DFT results

According to PBE0-D3(BJ)/SMD//B3LYP-D4, the cleavage of the SiH2-Si backbond by NH2O⁻ in water on an edge of the H-capped Si10 cage model of Si(100) (3 extra explicit H2O, [etchant] = 1 M, associative pathway) (remark: this method missed its lab check; no saddle was found, so a constrained structure stands in for it; in ωB97M-V/SMD it lies below a neighboring minimum, so is no barrier from that side) has a free energy of the Si–O bond-forming transition state TS3 relative to the isolated reactants at 25 °C of 55.5 kJ/mol.
According to LAK on r2SCAN geometries, an O atom (bonded to 3 In and 1 Zn; 2.82 Å from the defect) at interstitial H (charge -1; as a hydroxyl; nearest metals Ga at 2.5 Å, In at 2.7 Å, In at 2.9 Å, In at 2.9 Å and In at 3.0 Å) in amorphous In-Ga-Zn oxide (In:Ga:Zn = 3:2:1) (remark: such values missed their lab check; a learned potential made the glass; it may ionize in a larger cell; metals trap two of the electrons, and in HSE06 such forms are almost never as stable as charge +1; includes a lasting rearrangement of the glass) has a ¹⁷O quadrupole coupling C_Q (eQV_zz/h) of -2.54 MHz.
At the r2SCAN on HSE06 geometries level, Cr on B's site in BN [F-43m] (charge +1, spin 1, about Td symmetry, nucleus: B with 4 N at 1.54 to 1.57 Å, 2.62 Å from the atom with the most spin, mean of 12 alike) shows an e²qQ/h for ¹¹B of -0.44 MHz and an integrated spin magnetization in the atom's Voronoi volume of 0.012 electrons.
According to LAK on r2SCAN geometries, the 60 In atoms in amorphous phase of In-Ga-Zn-O with 10:1:1 cation stoichiometry (quenched structure 5, no defects) (remark: such values missed their lab check, which had only other elements; a learned potential made the glass) has an overall mean magnitude of the ¹¹⁵In NMR quadrupolar coupling C_Q of 195 MHz, a mean abs(C_Q) of ¹¹⁵In (31 sites, In–O CN = 5) of 209 MHz and a mean abs(C_Q) of ¹¹⁵In (29 sites, In–O CN = 6) of 181 MHz.